Simulation summary

orthorhombic CdIBr in Pmmn was studied in DFT-HSE06, where its theoretical direct band gap equals 2.90 eV and its theoretical electronic band gap E$_g$ with SOC included equals 2.73 eV.

monoclinic SrZnAs$_2$ in P2$_1$/m was studied in DFT-HSE06, where its theoretical direct band gap equals 0.58 eV and its theoretical electronic band gap E$_g$ with SOC included equals 0.46 eV.

monoclinic Y$_4$NiO$_7$ in C2/m was studied in DFT-HSE06, where its theoretical direct band gap equals 3.13 eV and its theoretical electronic band gap E$_g$ with SOC included equals 2.97 eV.

BaAgCuSe2 in Pnma was studied in DFT-HSE06, where its theoretical direct band gap equals 1.14 eV and its theoretical electronic band gap E$_g$ with SOC included equals 1.09 eV.

rhombohedral Ca$_2$HfTiO$_6$ in R3 was studied in DFT-HSE06, where its theoretical direct band gap equals 5.65 eV.

Tl2Ca(CN2)2 in P-3m1 was studied in DFT-HSE06, where its theoretical direct band gap equals 3.05 eV.

Cs2NaLi4SbTe2 in P4/nmm was studied in HSE06+D3, where its theoretical direct band gap equals 1.74 eV, its theoretical electronic band gap E$_g$ with SOC included equals 1.53 eV, its D$_{calc}$ equals 4.41 g/cc and its energy relative to the most stable decomposition products equals 16 meV atom⁻¹.

Within DFT-HSE06, orthorhombic Ca$_3$Sc$_4$O$_9$ in Amm2 is found to have a theoretical direct band gap of 4.66 eV.

Within DFT-HSE06, orthorhombic CsMgHfF$_7$ in Cmcm is found to have a theoretical direct band gap of 9.11 eV.

Within DFT-r2SCAN, rhombohedral MgZnS$_2$ in R3m (non-spin-polarized) is found to have a theoretical direct band gap of 3.03 eV.

Within r2SCAN+U, rhombohedral CoHfO$_3$ in R$\bar{3}$ is found to have a theoretical direct band gap of 3.55 eV and a theoretical electronic band gap E$_g$ with SOC included of 3.47 eV.

Within DFT-HSE06, tetragonal Na3SbS4 in P-421c is found to have a theoretical direct band gap of 3.10 eV and a theoretical electronic band gap E$_g$ with SOC included of 3.09 eV.

Within DFT-HSE06, monoclinic Se$_2$S in C2 is found to have a theoretical direct band gap of 2.26 eV and a theoretical electronic band gap E$_g$ with SOC included of 2.05 eV.

monoclinic Hg$_2$CdTe$_3$ in Cc was studied in DFT-HSE06, where its theoretical direct band gap equals 0.48 eV and its theoretical electronic band gap E$_g$ with SOC included equals 0.17 eV.

Within r2SCAN+rVV10, tetragonal Al$_2$BiAs in I$\bar{4}$2d is found to have a theoretical direct band gap of 1.21 eV.

RhSiTe in P21/c was studied in DFT-HSE06, where its theoretical direct band gap equals 1.24 eV.

Within DFT-HSE06, rhombohedral Sc$_4$Zr$_3$O$_{12}$ in R3 is found to have a theoretical direct band gap of 5.64 eV, a D$_{calc}$ of 4.41 g/cc and an energy relative to the most stable decomposition products of 115 meV atom⁻¹.

Within DFT-HSE06, K3ScBr6 in P21/c is found to have a theoretical direct band gap of 4.85 eV and a theoretical electronic band gap E$_g$ with SOC included of 4.69 eV.

Within DFT-r2SCAN, triclinic Ca$_2$CrN$_3$ in P$\bar{1}$ is found to have a theoretical direct band gap of 1.11 eV.

Within DFT-HSE06, tetragonal CdSb$_2$ in I4$_1$22 is found to have a theoretical direct band gap of 0.75 eV.

trigonal Tl$_2$O in P$\bar{3}$m1 was studied in DFT-HSE06, where its theoretical direct band gap equals 1.20 eV and its theoretical electronic band gap E$_g$ with SOC included equals 0.86 eV.

Within DFT-HSE06, Zn4Al6S13 in I-43m is found to have a theoretical direct band gap of 3.30 eV.

rhombohedral HfSi$_2$N$_4$ in R$\bar{3}$m was studied in DFT-HSE06, where its theoretical direct band gap equals 3.45 eV and its D$_{calc}$ equals 6.00 g/cc.

orthorhombic SrB$_4$O$_7$ in Pmn2$_1$ was studied in DFT-HSE06, where its theoretical direct band gap equals 9.59 eV.